First-principles data

InGaP2 (space group #156), neutral In vacancy defect (Vac_{In}) (site 1 of 2), 32-atom cell
functional: DFT-LDA
remark: doubtful
net spin moment of the cell: 0.459 μB
largest spin moment on one atom: 0.087 μB

Mg8S7Se (space group #156), neutral Mg vacancy defect (Vac_{Mg}) (site 4 of 8), 48-atom cell
functional: DFT (PBE)
net spin moment of the cell: 1.974 μB
largest spin moment on one atom: 0.271 μB

Sn2SSe3 (space group #156), Nb replacing Sn (Nb_{Sn}) (next to 6 Se), 1 in 8
functional: r2SCAN meta-GGA
remark: doubtful: the moment doesn't fit the electron count, so bands are partly filled on this k-mesh
net spin moment of the cell: 0.867 μB
largest spin moment on one atom: 0.375 μB

GaAlB4N6 (space group #156), neutral N vacancy defect (Vac_{N}) (site 3 of 6), 48-atom cell
functional: DFT (PBE)
remark: doubtful
net spin moment of the cell: 1 μB

BAl5N6 (space group R3), neutral N vacancy (site 4 of 4), 48-atom cell
functional: r2SCAN meta-GGA
net spin moment of the cell: 1 μB
largest spin moment on one atom: 0.107 μB

Cs3CuO (space group P63/mmc), Cl substituting for O, 1 in 6
functional: DFT (PBE)
remark: doubtful
net spin moment of the cell: 0.003 μB
largest spin moment on one atom: 0.000 μB

InAl5N6 (space group #157), Zn replacing Al (Zn_{Al}) (site 1 of 2), 1 in 15
functional: DFT (PBE)
net spin moment of the cell: 0.951 μB
largest spin moment on one atom: 0.179 μB

CdCl2-type CdBr2, neutral Cd vacancy defect (Vac_{Cd}), 36-atom cell
functional: r2SCAN+D3(BJ)
net spin moment of the cell: 2 μB
largest spin moment on one atom: 0.194 μB

HfZrO4 (space group #115), N replacing O (N_{O}) (next to 2 Hf), under -1% of biaxial strain in the (001) plane, 25% N
functional: DFT (PBE)
remark: doubtful: the moment doesn't fit the electron count, so bands are partly filled on this k-mesh
net spin moment of the cell: 0.545 μB
largest spin moment on one atom: 0.244 μB

WVS4 (space group #187), Bi replacing vanadium (Bi_{V}), 1 in 4
functional: PBE+D3(BJ)
net spin moment of the cell: 0.003 μB
largest spin moment on one atom: 0.000 μB

beta-Si3N4, Ga replacing Si (Ga_{Si}), 1 in 12
functional: r2SCAN meta-GGA
remark: doubtful: the moment doesn't fit the electron count, so bands are partly filled on this k-mesh
net spin moment of the cell: 0.777 μB
largest spin moment on one atom: 0.192 μB

BiSbS3 (space group Cm), neutral Sb vacancy (5-fold site), 30-atom cell
functional: DFT-LDA
remark: doubtful
net spin moment of the cell: 0.426 μB
largest spin moment on one atom: 0.060 μB

Mg2Zn3S5 (space group #160), In replacing Mg (In_{Mg}) (site 2 of 2), 1 in 8
functional: DFT (PBEsol)
remark: doubtful: the moment doesn't fit the electron count, so bands are partly filled on this k-mesh
net spin moment of the cell: 0.714 μB
largest spin moment on one atom: 0.112 μB

NaCrO2 (space group #12), neutral Na on the Cr site (Na_{Cr}), 32-atom cell
functional: rSCAN
remark: doubtful: the moment doesn't fit the electron count, so bands are partly filled on this k-mesh
net spin moment of the cell: 2.312 μB
largest spin moment on one atom: 2.785 μB

ZnGa2Se4 (space group #82), Sb replacing Zn (Sb_{Zn}), under +3% of biaxial strain in the (001) plane, 1 in 5
functional: DFT-LDA
remark: doubtful: the moment doesn't fit the electron count, so bands are partly filled on this k-mesh
net spin moment of the cell: 0.750 μB
largest spin moment on one atom: 0.362 μB

In2Ga2PAs3 (space group #160), neutral In vacancy defect (Vac_{In}) (next to 3 As and 1 P), 32-atom cell
functional: PBE+D3
net spin moment of the cell: 0.953 μB
largest spin moment on one atom: 0.604 μB